{"compound": "CuNb2O6", "space_group": "P-1", "system": "Fe substituting for Cu, 1 in 4", "method": "DFT-PBEsol", "remark": "not the ground state", "substitutional energy [eV]": -1.2}
{"compound": "Ag₃Cu₅", "space_group": "P4mm", "system": "Pd on the Ag site (site 2 of 3), on 1 of 12 sublattice sites", "method": "DFT-PBEsol", "substitutional energy [eV]": -0.6}
{"compound": "ordered Cd₀.₅Hg₀.₅S₀.₅Se₀.₅", "space_group": "Cm", "system": "Bi on the S site (site 1 of 4), on 1 of 8 sublattice sites", "method": "DFT-r2SCAN", "substitutional energy [eV]": 2.2}
{"compound": "VMo2TaS8", "space_group": "Pmm2", "system": "Bi substituting for Mo (site 2 of 2), 1 in 4", "method": "rVV10", "substitutional energy [eV]": 4.8}
{"compound": "Co₃Ni", "space_group": "I4/mmm", "system": "Zn on the Co site (site 2 of 2), on 1 of 24 sublattice sites", "method": "r2SCAN+rVV10", "remark": "doubtful: it includes the strain energy of another functional's geometry", "substitutional energy [eV]": 0.2}
{"compound": "Pd₂Se₃", "space_group": "R3̄c", "system": "Te on the Se site, on 1 of 24 sublattice sites", "method": "DFT-HSE06", "remark": "doubtful: it includes the strain energy of another functional's geometry", "substitutional energy [eV]": 0.0}
{"compound": "ordered Ga₀.₅Al₀.₅P", "space_group": "C2", "system": "Hg on the Al site (site 2 of 3), on 1 of 9 sublattice sites", "method": "DFT-r2SCAN", "substitutional energy [eV]": 2.7}
{"compound": "Nb3In", "space_group": "Pm-3n", "system": "Ag substituting for In, 1 in 8", "method": "PET-OMat-S (machine-learned potential)", "substitutional energy [eV]": 0.8}
{"compound": "Al₂Sc₉Zr", "space_group": "P4/mmm", "system": "Si on the Al site, on 1 of 4 sublattice sites", "method": "DFT-r2SCAN", "substitutional energy [eV]": -0.3}
{"compound": "BCo₂HfRu", "space_group": "P2/m", "system": "Ir on the Ru site, on 1 of 6 sublattice sites", "method": "vdW-DF2", "remark": "doubtful: it includes the strain energy of another functional's geometry", "substitutional energy [eV]": -0.3}
{"compound": "Hf₄NiSi", "space_group": "I422", "system": "Au on the Ni site, on 1 of 4 sublattice sites", "method": "BEEF-vdW", "remark": "doubtful: it includes the strain energy of another functional's geometry", "substitutional energy [eV]": 0.4}
{"compound": "CaF₆Ni", "space_group": "R3̄", "system": "O on the F site, on 1 of 24 sublattice sites", "method": "DFT-r2SCAN", "substitutional energy [eV]": 3.0}
{"compound": "CoGaGeRu", "space_group": "F4̄3m", "system": "Sn on the Ga site, on 1 of 8 sublattice sites", "method": "r2SCAN+rVV10", "remark": "doubtful", "substitutional energy [eV]": 1.6}
{"compound": "Al₃Mo₄", "space_group": "I4/mmm", "system": "W on the Mo site (next to 6 Al and 8 Mo), on 1 of 20 sublattice sites", "method": "r2SCAN+rVV10", "substitutional energy [eV]": 0.3}
{"compound": "Mo₃Ta", "space_group": "P4/mmm", "system": "W on the Mo site (site 1 of 4), on 1 of 24 sublattice sites", "method": "DFT-r2SCAN", "substitutional energy [eV]": 0.2}
{"compound": "AgIn₅", "space_group": "P4/mmm", "system": "Cd on the In site (site 3 of 3), on 1 of 20 sublattice sites", "method": "DFT-PBEsol", "substitutional energy [eV]": 0.0}
{"compound": "Ag3Cu2", "space_group": "R-3m", "system": "Pb substituting for Ag (next to 12 Ag), 1 in 21", "method": "SG4", "remark": "doubtful", "substitutional energy [eV]": 0.6}
{"compound": "B₄O₇Pb", "space_group": "Pmn2₁", "system": "In on the Pb site, on 1 of 4 sublattice sites", "method": "N12", "remark": "doubtful: it includes the strain energy of another functional's geometry", "substitutional energy [eV]": 1.5}
{"compound": "Mo₃S₆Se₂Sn", "space_group": "P3m1", "system": "Al on the Sn site, on 1 of 4 sublattice sites", "method": "DFT-r2SCAN", "remark": "doubtful: it includes the strain energy of another functional's geometry", "substitutional energy [eV]": -2.1}
{"compound": "cubic Laves phase Co₂Ti", "system": "Hf on the Co site, on 1 of 16 sublattice sites", "method": "N12", "substitutional energy [eV]": 0.9}
{"compound": "AlTi₃", "space_group": "P6₃/mmc", "system": "Re on the Al site, on 1 of 6 sublattice sites", "method": "DFT-r2SCAN", "substitutional energy [eV]": 1.5}
{"compound": "BaMnS₄Y", "space_group": "P2₁/m", "system": "Cs on the Ba site, on 1 of 4 sublattice sites", "method": "DFT-r2SCAN", "substitutional energy [eV]": 2.9}
{"compound": "BiPd₂Te₃", "space_group": "P3̄m1", "system": "As on the Bi site, on 1 of 6 sublattice sites", "method": "DFT-PBEsol", "substitutional energy [eV]": 0.4}
{"compound": "RuW₃", "space_group": "Pm3̄n", "system": "Zr on the W site, on 1 of 24 sublattice sites", "method": "DFT-HSE06", "substitutional energy [eV]": -0.2}
{"compound": "Ge₂HfNbNi", "space_group": "C2/m", "system": "Ti on the Hf site, on 1 of 6 sublattice sites", "method": "DFT-PBEsol", "substitutional energy [eV]": 0.2}
{"compound": "double perovskite Ba₂InO₆Ta", "system": "Sr on the Ba site, on 1 of 8 sublattice sites", "method": "DFT-PBEsol", "substitutional energy [eV]": 0.3}
{"compound": "CaCu2Ga3", "space_group": "P6/mmm", "system": "Pt substituting for Cu, 1 in 12", "method": "DFT-r2SCAN", "substitutional energy [eV]": -1.3}
{"compound": "Ti3SnO8", "space_group": "P2", "system": "S substituting for O (site 2 of 4), 1 in 16", "method": "MACE-MPA-0 (machine-learned potential)", "substitutional energy [eV]": 4.3}
{"compound": "BiNa₂Te₄Y", "space_group": "P2/m", "system": "Pb on the Bi site, on 1 of 4 sublattice sites", "method": "SevenNet-l3i5 (machine-learned potential)", "substitutional energy [eV]": -0.2}
{"compound": "Ag₂GeSeTe₂", "space_group": "Cm", "system": "Pb on the Ge site, on 1 of 6 sublattice sites", "method": "mBEEF", "remark": "doubtful: it includes the strain energy of another functional's geometry", "substitutional energy [eV]": 0.1}
{"compound": "UO2", "space_group": "Fm-3m", "system": "N substituting for O, 1 in 16", "method": "DFT-HSE06", "remark": "doubtful: it includes the strain energy of another functional's geometry", "substitutional energy [eV]": 0.4}
{"compound": "L12 AuCu₃", "system": "Ag on the Cu site, on 1 of 24 sublattice sites", "method": "BEEF-vdW", "substitutional energy [eV]": 0.3}